According to DFT-HSE06, the (112̄0) facet of rhombohedral ordered CdS₀.₈Se₀.₂ (R3̄m, #166) (5.8 Å film) has a calculated band-gap energy of 0.00 eV.
At the DFT-PBEsol level, an iron-for-cobalt substitution (site 2 of 3) in orthorhombic Co₃NiSi₂ (Pmn2₁, #31) (1 in 12) shows a ΔE_sub of 0.24 eV.
At the PET-OMat-S (machine-learned potential) level, a neutral Ga vacancy in In2GaBSb4 (Pmm2) (32-atom cell, from the pure elements) shows a ΔEf of 1.32 eV.
According to PET-OMat-S+D3(BJ) (machine-learned potential), TiAuTl (F-43m) has a longitudinal wave velocity of the polycrystalline aggregate of 3.621 km s⁻¹, a vt (polycrystal) of 1.756 km s⁻¹ and a ΘD (elastic) of 212.5 K.
According to DFT-r2SCAN, a nickel-for-cobalt substitution (11-fold site) in hexagonal MnCo₆P₄ (P6̄m2, #187) (16.7% Ni) has a density of electronic states g(E) within roughly 0.4 eV on either side of the Fermi level of 0.487 states/eV per atom, an electron spin polarization in an energy window around EF of -17.24 %, a total magnetic moment per cell of 3.979 Bohr magnetons and a largest local spin magnetic moment μ_spin of 3.951 Bohr magnetons.
At the DFT-PBEsol level, Y6TaO12 (R-3) shows a K0 of 161 GPa.
At the DFT-HSE06 level, the neutral tin vacancy (site 2 of 2) in monoclinic PbCdSn₂Se₄ (P2/m, #10) (32-atom cell, from the pure elements) (remark: doubtful: it includes the strain energy of another functional's geometry) shows a ΔEf of 0.85 eV.
According to vdW-DF3-opt2, tetragonal CoAlGe (P4/nmm, #129) has a density of electronic states g(E) within roughly 0.4 eV on either side of the Fermi level of 0.634 states/eV per atom.